Computed values

Within HSE06, F_i near the a-HfO2/a-InGaZn4O7 interface (depth of 4.6 Å in amorphous HfO2 from interface 1, 2 Hf neighbor(s) in charge state +1, 3 Hf neighbor(s) in charge state -1) (remark: one site in one model; a metastable level; includes a wider rearrangement of the stack; this method missed its lab check) is found to have a transition level above valence band of amorphous InGaZn4O7 (0/-1) of 1.25 eV, a transition level below conduction band of amorphous InGaZn4O7 (0/-1) of 1.23 eV, a transition level above valence band of amorphous HfO2 (0/-1) of 1.08 eV and a transition level below conduction band of amorphous HfO2 (0/-1) of 4.47 eV.